crystal, symmetry, case, theory, remark, mean electron effective mass [m_e], measured
LiAcFeH6, "P3m1, No. 156", -0.5% uniaxial strain along [0001], PBEsol, -, 0.85, -
C4H21NO6, "P21/m, No. 11", -, optB88-vdW, -, 0.88, -
BaSrGeS4, "P21/m, No. 11", -, r2SCAN, doubtful, 0.83, -
Ag2BaNb2O7, I4/mmm, -, TPSS, -, 0.49, -
Li7TaO6, R3, "+1% biaxial strain in the (10-10) plane, other dimensions held", PBEsol, doubtful, 2.30, -
Mg4CdZnS6, "P2/m, No. 10", at 2 GPa, r2SCAN, -, 0.33, -
CaAl2S4, "I422, No. 97", -1.6% uniaxial strain along [100], LDA, -, 0.47, -
Sc2S3, "Fddd, No. 70", +1.2% biaxial strain in the (001) plane, r2SCAN+D3(BJ), doubtful, 0.48, -
KLuS2, "R-3m, No. 166", -, r2SCAN+SOC, -, 0.50, -
Be2Zn5S4Se3, "R3m, No. 160", -, r2SCAN, -, 0.21, -
InScN2, "P-3m1, No. 164", on the lattice of GaScN2, rev-vdW-DF2, -, 0.24, -
Al2B3P4As, "R3m, No. 160", -, SCAN, -, 0.40, -
Mg2SiS4, P-3m1, -2% uniaxial strain along [11-20], r2SCAN, -, 0.34, -
orthoenstatite-type MgGeO3, -, -2.25% biaxial strain in the (001) plane, PBEsol, -, 0.37, -
Ruddlesden-Popper Ba2ZrO4, I4/mmm, +3% shear strain between [001] and [100], r2SCAN, doubtful, 0.56, -
Sc2S2Te, "Immm, No. 71", -, PBEsol, -, 0.49, -
CdHgZn3Te5, "R3m, No. 160", -, LDA, -, 0.04, -
Cd2Zn4SeTe5, "P3m1, No. 156", -, HSE06, -, 0.13, -
InP, -, +6.75% shear strain between [001] and [110], optB86b-vdW, doubtful: the gap is so narrow that the bands may be inverted, 0.04, unstrained InP (F-43m): electron mass = 0.077 m_e (at Γ)
BaAs2O6, "C2/c, No. 15", +0.75% uniaxial strain along [001], r2SCAN, -, 0.50, -
BaMgYTaO6, "F-43m, No. 216", -, PBEsol, -, 0.67, -
Al5PSb4, "R3m, No. 160", +1% biaxial strain in the (0001) plane, LDA, doubtful: the gap is so narrow that the bands may be inverted, 0.13, -
CsCuF6, "R-3, No. 148", +1% biaxial strain in the (10-10) plane, r2SCAN+SOC, -, 3.84, -
HgMg7S6Se2, "P3m1, No. 156", -, r2SCAN+rVV10, -, 0.30, -
C14H12N2O4, "P-1, No. 2", at 6 GPa, HSE06+D3(BJ), doubtful, 3.24, -
K2NaTa3O9, "P-3m1, No. 164", -, r2SCAN, -, 0.42, -
AgNCO, "R3m, No. 160", on the lattice of NaNCO, vdW-DF-cx, -, 0.65, -
LaGaN2, "P3121, No. 152", -, r2SCAN, -, 0.92, -
SbPbF7, "P-1, No. 2", -, LDA, -, 1.14, -
CTe2, "P42/mnm, No. 136", -, TASK, -, 0.85, -
TlInCl6, "C2, No. 5", -1.2% biaxial strain in the (001) plane, HSE06+D3, -, 0.85, -
Al6AsSb5, "Pmm2, No. 25", -, PBEsol, -, 0.18, -